DFT results

When Be2NiMnAl2O8 in P21/m is calculated with r2SCAN+U, the max. atomic moment is 2.65 μ_B, the μ0M is 0.00 T and the magnetic energy difference ΔE = E_other − EFM (lowest-energy other order) is -16 meV per magnetic atom.
We ran r2SCAN on Ca18Ac9P8NBr36 in P3m1 and found that its ρ_calc is 4.02 g cm⁻³, its energy above the convex hull of competing phases is 53 meV/atom and its cohesive energy is 4.19 eV atom⁻¹.
When ScPt6Zn in P4/mmm is calculated with r2SCAN, the modulus of rigidity is 90 GPa and the Young modulus is 238 GPa.
When RhIn2 in P4/mmm is calculated with r2SCAN, the V/N is 21 Å3/atom.
We ran r2SCAN on the (101) surface of Ni4H3 in I4/mmm and found that its surface energy per unit area is 1.8 J/m2.
We ran r2SCAN on Zr3N2 in R-3c and found that its modulus of rigidity is 122 GPa and its Young modulus is 306 GPa.
We ran r2SCAN on Zr9C3As4N3(0001) surface in R3m and found that its surface energy per unit area is 0.0 J/m2.
We ran G₀W₀@r2SCAN (with r2SCAN's spin-orbit coupling added) on BaAgTeF in R-3m and found that its minimum vertical band gap from one-shot GW with spin-orbit coupling is 2.18 eV and its calculated ΔEg (direct minus fundamental, SOC-corrected G0W0) is 0.03 eV.
When Cs2GeSe3 in C2/m is calculated with HSE06, the calculated band gap is 2.7 eV.
When Mg2In12Sn10PTe23(103) surface in Imm2 is calculated with r2SCAN (remark: on the MgIn9Sn2PTe11 side of (103), O next to In and Mg, H to P), the E_ads(dissociated H2O, adjacent fragments, r2SCAN) is -0.52 eV.
We ran r2SCAN on CsTb3Ni8As8 in P4/mmm and found that its formation energy from the elements is -0.7 eV atom⁻¹.
We ran r2SCAN on V3Co4Be7Si(100) surface in Fm-3m and found that its surface energy per unit area is 2.7 J/m2.
We ran r2SCAN on BaW30Al4Ge2B32(001) surface in Cmmm and found that its surface energy per unit area is 0.9 J/m2.
We ran r2SCAN on SrZn3Al2 in Cmmm and found that its B0 is 66 GPa.
We ran r2SCAN on the (100) surface of IrBi2 in Pa-3 and found that its H adsorption energy (r2SCAN) is -0.22 eV, its adsorption energy of CO calculated with the r²SCAN functional is -1.37 eV and its ΔE(H*) − ΔE(CO*) computed with r2SCAN is 1.15 eV.
When Bi3InO6 in Ia-3 is calculated with r2SCAN, the V/N is 16 Å3/atom.
When CaY6Mn5O18 in P2_1 is calculated with r2SCAN+U, the modulus of rigidity is 69 GPa and the Young modulus is 181 GPa.
When K12Hg2AsTe5 in R-3m is calculated with r2SCAN+rVV10, the ρ_calc is 3.16 g cm⁻³, the energy above the convex hull of competing phases is 10 meV/atom and the cohesive energy is 2.41 eV atom⁻¹.
We ran r2SCAN on dysprosium tungstate in R-3c (remark: 4f levels left out) and found that its calculated band gap is 5.1 eV.
We ran r2SCAN on Ti3Ga2N2(10-12) surface in P6_3/mmc and found that its surface energy per unit area is 1.6 J/m2.
When TiPd7I in P-1 is calculated with r2SCAN+rVV10, the B0 is 80 GPa.
We ran r2SCAN on GdSi23O47F in P1 and found that its formation energy from the elements is -3.0 eV atom⁻¹.
We ran r2SCAN+rVV10 on CsTi9In2Bi5 in Amm2 and found that its formation energy from the elements is -0.2 eV atom⁻¹.
We ran r2SCAN on Ho2ScHfRe6Os2 in P3m1 and found that its B0 is 240 GPa.
When Cs2Cu3InTe4 in Ibam is calculated with r2SCAN+rVV10, the V/N is 30 Å3/atom.
We ran HSE06 on Ba3CaF8 in I4/mmm and found that its calculated band gap is 8.5 eV.
We ran r2SCAN+U on V2MoO7 in P213 and found that its modulus of rigidity is 31 GPa and its Young modulus is 79 GPa.
We ran HSE06 on BaSb2O4 in C2/m and found that its calculated band gap is 4.2 eV.
When In5As3P2 in Cmc2_1 is calculated with r2SCAN, the V/N is 27 Å3/atom.
We ran r2SCAN+rVV10 on Sn12V5S22 in P-1 (remark: the magnetic order is undecided) and found that its net spin moment is 0.1 μ_B/atom.
When MgCu2Si2(213) surface in I4/mmm is calculated with PBEsol, the surface energy per unit area is 1.2 J/m2.
When Rh20As3P8 in P4/mmm is calculated with r2SCAN, the modulus of rigidity is 67 GPa and the Young modulus is 180 GPa.